Calculated properties

| Crystal | System | Theory | Remark | Atoms-in-molecules (AIM) charge on Ir in the ground state [e] | Bader charge on Ir in the core-hole state, including the charge of the hole [e] |
|---|---|---|---|---|---|
| bare Ir(111) | surface Ir atom (bonded to 9 Ir, and to W of the adsorbate; 0.3 Å above the adsorbate-free surface's top heavy atom) beside the adsorbed product of the step WF5* → WF4* + F* (earlier: WF6 dissociates at its bond to F), coverage 0.98 per nm² | r²SCAN on r²SCAN+rVV10 geometries | the product may have lower forms | -0.36 | -0.49 |